## α-cristobalite SiO2(101) with 4.9 Cl per nm², etch step (*O)2SiCl2 + Cl2(g) → (*O)SiCl3 + *OCl (Cl2 breaking the Si-O back bond; once the site has reacted with 1 HCl), 1.63 nm² cell
transition-state theory on rev-vdW-DF2//r²SCAN+rVV10 results
remark: r2SCAN+rVV10 missed its lab check on barriers; a lower path may exist
log10 of the rate of passage through the TS in s⁻¹ per free site from the gas-phase reactant at 1 Torr and 25 °C: -35.0
log10 of the rate of passage through the TS in s⁻¹ per free site from the gas-phase reactant at 1 Torr and 250 °C: -19.2
log10 of the rate of passage through the TS in s⁻¹ per free site from the gas-phase reactant at 1 Torr and 600 °C: -10.6
log10 of the rate constant in s⁻¹ for reaction from the adsorbed state at 25 °C: -29.3
log10 of the rate constant in s⁻¹ for reaction from the adsorbed state at 250 °C: -11.9
log10 of the rate constant in s⁻¹ for reaction from the adsorbed state at 600 °C: -2.6